| Compound | Symmetry | Theory | Mean Bader effective charge QB of Tl [e] | Mean Bader effective charge QB of Se [e] | Mean Bader effective charge QB of At [e] |
|---|---|---|---|---|---|
| rhombohedral Tl₃SeAt | R-3m | r2SCAN+rVV10 | 0.46 | -0.86 | -0.52 |